Sn3GeCSi7 (space group Cm) by PET-OMat-S (machine-learned potential) (remark: doubtful: the cell and its end members may not have kept one structure) -> alloy formation enthalpy from the Cm parent compounds Sn3Ge2Si7 and Sn3C2Si7 70.96 meV atom⁻¹